DFT results

| Compound | Space group | Case | Method | DOS within ~0.4 eV of E_F [states/eV per atom] |
|---|---|---|---|---|
| lanthanum iridium rhodium silicide (La2Ir3RhSi4) | C222 | point defect In_Si (next to 4 Ir and 1 Si), 1 in every 12 substituted | r2SCAN | 0.405 |
| Ta5TiC5Si | Cm | - | r2SCAN+D3(BJ)-ATM+SOC | 0.317 |